{"formula": "isolated Fe adatom at a close-packed step edge of Au(100)", "xc": "DFT-PBEsol", "energy at the step's foot relative to the terrace [eV]": -0.161}
{"formula": "lone In adatom at a square-microfaceted A step on Ag(111)", "xc": "r2SCAN+rVV10", "energy at the step's foot relative to the terrace [eV]": -0.579}
{"formula": "lone Mg adatom at a square-microfaceted A step on Os(0001)", "xc": "DFT-PBEsol", "energy at the step's foot relative to the terrace [eV]": -0.963}
{"formula": "lone Mn adatom at a square-microfaceted A step on Cu(111)", "xc": "r2SCAN+rVV10", "energy at the step's foot relative to the terrace [eV]": -0.637}
{"formula": "isolated Ni adatom at a close-packed step edge of Al(100)", "xc": "RPBE", "remark": "the adatom is metastable, as it's lower once it enters or rearranges the surface", "energy at the step's foot relative to the terrace [eV]": -0.069}
{"formula": "a single Zn adatom at a B step (with a triangular microfacet) of Ru(0001)", "xc": "RPBE", "energy at the step's foot relative to the terrace [eV]": -0.393}
{"formula": "one adsorbed tin atom at a step with a triangular microfacet (B type) on the (0001) surface of titanium", "xc": "r2SCAN+rVV10", "remark": "the adatom is metastable, as it's lower once it enters or rearranges the surface", "energy at the step's foot relative to the terrace [eV]": -0.722}
{"formula": "isolated Sn adatom at a close-packed step edge of Nb(110)", "xc": "RPBE", "remark": "the slab's magnetism may be an artefact", "energy at the step's foot relative to the terrace [eV]": -0.936}